Calculated properties

Task: estimate the detailed balance with unit sticking on optB88-vdW//rev-vdW-DF2 result for CH3F* on Pt(111) (remark: the same calculation in rev-vdW-DF2 missed its lab check on binding energies).
Answer: log10 of the thermal desorption rate constant k_des in s⁻¹ at 200 °C 11.6, log10 of the thermal desorption rate constant k_des in s⁻¹ at 300 °C 12.0 and log10 of the thermal desorption rate constant k_des in s⁻¹ at 400 °C 12.1

Q: What does optB88-vdW//rev-vdW-DF2 give for Ru(chd) adsorbed on Ru(0001) precovered with 1.9 C6H6 per nm² (1.59 nm² cell, chd: 1,3-cyclohexadiene) (remark: the same calculation in rev-vdW-DF2 missed its lab check on clean surfaces; the clean surface's cell may differ in width)?
A: The ΔΔE_ads vs. clean surface (positive = weaker binding) is 0.39 eV.

Q: What does r2SCAN ΔSCF on r2SCAN+rVV10 geometries give for a Cl atom (in Cl2HHfO; bonded to Hf; accepting an H bond from O; Cl-Hf 2.46 Å) of the adsorbed product of the step O-HfCl3* + H2O → O-HfCl2(OH)* + HCl (earlier: HfCl4 binds at O-H and loses Cl as HCl) on hydroxyl-covered (0001) face of alpha-Al2O3 bearing 15.3 bridged OH groups per square nanometre (coverage 0.73 per nm²) (remark: its lab check passed, but had no case like this; the product may have lower forms)?
A: The Cl 2p3/2 BE (vs. E_vac of the adsorbate-free surface, one-point calibration to experiment) is 202.56 eV.

Q: What does DD-PBE0 on r2SCAN geometries give for zinc interstitial in amorphous SiO2 (charge 0, mean over cells' lowest sites) (remark: not checked against measurements; a learned potential made the glass)?
A: The solution energy referenced to the isolated Zn atom is 0.10 eV.

Task: estimate the optB88-vdW//rev-vdW-DF2 result for an adlayer of atomic N on Cu(111) (0.9 nm² cell).
Answer: average formation energy per adsorbate with respect to N2 gas, 1.1 adsorbates/nm² 1.32 eV

Q: What does r²SCAN give for an O atom (bonded to 1 In and 3 Zn at 1.92 to 2.13 Å) in amorphous indium zinc oxide with an atomic In:Zn ratio of 1:3 (defect-free, quenched sample 1) (remark: such values missed their lab check; a learned potential made the glass)?
A: The nuclear quadrupole coupling constant C_Q of ¹⁷O is -2.96 MHz and the quadrupolar asymmetry parameter η_Q is 0.85.

Q: What does HSE06+D3(BJ) give for V_S near the a-Al2O3/1L-MoS2 interface (1.5 Å into the monolayer MoS2 from interface 2, at a site bonded to 3 Mo) (remark: one site in one model; a nearby site is lower; a lower state of another sort isn't counted; a broken-symmetry spin state; this method missed its lab check; includes rebonding)?
A: The vertical level above valence band of monolayer MoS2 (charge 0 to -1) is 1.66 eV, the reorganization energy in the final charge state, q = 0 → -1 is 0.22 eV, the vertical level above valence band of monolayer MoS2 (charge -1 to 0) is 1.26 eV, the reorganization energy in the final charge state, q = -1 → 0 is 0.18 eV and the mass-weighted atomic displacement on charge capture or emission, ΔQ (0/-1) is 6.4 amu^½ Å.

Task: estimate the rev-vdW-DF2 result for solid Ag2(thd)2(PEt3)2 (molecular crystal, space group P-1, 2 formula units per primitive cell).
Answer: mean r(Ag–O) 2.253 Å, mean r(Ag–P) 2.319 Å, mean Ag-Ag bond length 2.883 Å, closest intermolecular H···H contact 2.15 Å, closest intermolecular C···C contact 3.43 Å and shortest intermolecular d(C···H) 2.87 Å

Q: What does r2SCAN on HSE06 geometries give for interstitial Co in monoclinic HfO2 in P21/c (charge +3, spin 1, about Ci symmetry, nucleus: O with 4 Hf at 2.15 to 2.27 Å, 2.58 Å from the atom with the most spin, mean of 2 alike) (remark: in a test radical the isotropic part was over 25% off the all-electron value)?
A: The isotropic part of the ¹⁷O hyperfine tensor is -9.71 MHz and the ¹⁷O axial hyperfine parameter b with A∥ = a + 2b is -4.08 MHz.

Q: What does HSE06+rVV10 on r2SCAN+rVV10 geometries give for Bi/1H-MoSe2 free-standing monolayer with one Se2 double vacancy, both Se atoms of a column removed (one Bi atom) (remark: not checked against measurements)?
A: The E_b for penetration through the sheet, from the landing site is 2.03 eV.

Q: What does ωB97M-V/SMD//B3LYP-D4 give for H3O⁺-mediated hydrolysis of the P–O bond of PH(O)(OCH2CH3)-OCH2CH3 in water (3 further explicit waters, etchant at 1 mol/L, associative path) (remark: this method missed its lab check; a lower path may exist; probably too high, as the hydronium must stay beside the bond)?
A: The Gibbs free energy barrier at 25 °C (largest rise from the reactants or any preceding minimum) is 116.8 kJ mol⁻¹, the per-bond log10 TST rate (rate in s⁻¹) for 1 M etchant at T = 25 °C is -7.7 and the log_10 of the per-bond second-order Eyring rate constant (M⁻¹ s⁻¹) at 25 °C in the dilute limit is -7.7.

Q: What does r2SCAN+rVV10 give for Ce-doped monoclinic ZrO2 (P21/c) with 6.25% of cation sites substituted (clamped to the polar phase's (111) plane at +1% biaxial strain, in its own lowest orientation, one quasi-random Zr30Ce2O64 cell) (remark: not checked against measurements)?
A: The tr(ε^S)/3 (static, relative) is 22.5, the out-of-plane static permittivity at fixed strain, long axis about 55° and twofold axis about 55° from the film normal, with the normal inside the obtuse monoclinic angle is 23.8, the mean optical dielectric constant is 5.19, the smallest principal component of the clamped static dielectric tensor is 20.4, the middle eigenvalue of the static dielectric tensor at fixed strain is 22.7 and the highest principal static relative permittivity at constant strain is 24.4.

Task: estimate the ωB97M-V//ωB97X-D3(BJ) result for the gas-phase abstraction AlH(CH3)2 + H → Al(CH3)2 + H2.
Answer: ΔH_rxn at 298 K -67.7 kJ mol⁻¹, Gibbs free energy of reaction at 100 °C and 1 bar -71.5 kJ mol⁻¹, Gibbs free energy of reaction at 200 °C and 1 bar -72.6 kJ mol⁻¹, Gibbs free energy of reaction at 300 °C and 1 bar -73.6 kJ mol⁻¹ and Gibbs free energy of reaction at 400 °C and 1 bar -74.6 kJ mol⁻¹

Q: What does HSE06 + Boltzmann transport with a constant mean free path give for Ta4N5 in #87 (r2SCAN structure) (remark: the same calculation in r2SCAN missed its lab check; so anisotropic that a polycrystal's value can lie far from the mean)?
A: The single-band carrier concentration at 295 K from the absolute value of the mean R_H is 0.851 ×10²² cm⁻³.

Task: estimate the HSE06 ΔSCF on r2SCAN+rVV10 geometries result for a C atom (in C4H12NSi; bonded to 3 H and Si; one of 2 alike) of the adsorbed product of the step O-H* + SiMe2(NMe2)2 → O-SiMe2(NMe2)* + HNMe2 on α-cristobalite SiO2(101) with 4.9 Q³ silanols/nm² (coverage 0.61 per nm²) (remark: its lab check passed, but had no case like this; the product may have lower forms).
Answer: C 1s BE (vs. E_vac of the adsorbate-free surface, one-point calibration to experiment) 290.09 eV

Task: estimate the PBEsol result for the surface step with line direction [001] on the (110) plane of Mo in #229 (unreconstructed, one layer high, from the vicinal (210) surface with terraces 6.6 Å wide, for the Mo atom with 13 neighbours within 3.25 Å).
Answer: outward relaxation perpendicular to the vicinal surface relative to the bulk-terminated position 0.03 Å, average bond length change relative to bulk -0.5 % and centre of the occupied d band (ε_d − E_F) -2.85 eV

Q: What does LAK on r2SCAN geometries give for a Ga atom (bonded to 5 O at 1.82 to 2.13 Å) in amorphous indium gallium oxide with an atomic In:Ga ratio of 1:5 (defect-free, quenched sample 1) (remark: such values missed their lab check; a learned potential made the glass)?
A: The ⁷¹Ga quadrupole coupling C_Q (eQV_zz/h) is 13.4 MHz.

Q: What does DD-r2SCAN give for Ti on Si's site next to a vacancy of C in 4H-SiC in P63mc (on the hexagonal site of C and the quasi-cubic site of Si, net spin 1 μB at charge +1 and 0 μB at charge 0) (remark: the spin is unsure; a lower electronic state was found; such barriers missed their lab check, and real ones can be far lower)?
A: The Marcus barrier for electron capture in charge state +1 is 1.24 eV, the classical hole capture barrier at charge 0 from the configuration coordinate diagram is 0.68 eV and the Marcus barrier for valence-band hole capture by the 0 charge state is 0.62 eV.

Q: What does LAK on r2SCAN geometries give for an O atom (bonded to 2 In, 1 Ga and 1 Zn at 1.92 to 2.31 Å) in In-Ga-Zn oxide (amorphous, 3:1:2 metal atomic ratio) (defect-free, quenched sample 4) (remark: such values missed their lab check; a learned potential made the glass; the sign means little, as η is near 1)?
A: The nuclear quadrupole coupling constant C_Q of ¹⁷O is 2.56 MHz.

Task: estimate the HSE06 (partly with r2SCAN force constants) + T-matrix and Boltzmann transport result for a hafnium dopant on an indium site (Hf(In)) in InP (charge +1, no free-carrier scattering) (remark: the same calculation in r2SCAN missed its lab check on dopants that give free carriers; the defect's scattering is probably a little low).
Answer: concentration of defects at which the phonon thermal conductivity at 300 K falls by 10% 5.2e+18 cm^-3 and concentration of defects at which the phonon thermal conductivity at 300 K falls by 50% 7.8e+19 cm^-3

Q: What does r²SCAN give for a Zn atom (bonded to 4 O; 2.31 Å from the defect) at interstitial H (charge +1; as a hydroxyl; nearest metals Zn at 2.2 Å, Zn at 2.3 Å, In at 2.7 Å, In at 2.7 Å and In at 2.8 Å) in In-Ga-Zn oxide (amorphous, 4:1:1 metal atomic ratio) (remark: such values missed their lab check; a learned potential made the glass; includes a lasting rearrangement of the glass; the sign means little, as η is near 1)?
A: The nuclear quadrupole coupling constant C_Q of ⁶⁷Zn is -16.9 MHz and the quadrupolar asymmetry parameter η_Q is 0.99.

Task: estimate the HSE06 result for a molybdenum dopant on an yttrium site (Mo(Y)) in YAG (Y3Al5O12) in #230.
Answer: nearest-neighbour distance d_NN of Mo (neighbour: O), charge -1 2.25 Å and Mo off-site displacement, q = -1 0.01 Å

Q: What does LDA give for Ruddlesden-Popper Sr3Ti2O7 ((001) film clamped to the lattice of SrVO3, space group Ccce, the ideal Ruddlesden-Popper cell's axes a ≤ b, single domain at 0 K and fixed strain) (remark: the same calculation in r2SCAN+rVV10 missed its lab check)?
A: The large-signal out-of-plane permittivity over ±1 MV/cm is 31.6, the out-of-plane induced polarization at 1 MV/cm is 2.71 μC/cm² and the ESD (1 MV/cm, field normal to film) is 1.36 J/cm³.

Task: estimate the ωB97X-D3(BJ) result for the gas-phase reaction HfCl4 + Si(OCH3)(OSiH3)3 → Hf(CH3O)Cl3 + SiCl(OSiH3)3 (second reactant: a molecular model of a methoxy group; surface modeled: silica) (remark: another of the model's groups binds in the highest saddle, which may lie too low).
Answer: entropy change from separated reactants to the transition state on the singlet potential energy surface at 298 K and 1 bar -243.5 J/(mol K) and ZPE(TS) − ΣZPE(isolated reactants) for the singlet path 8.1 kJ mol⁻¹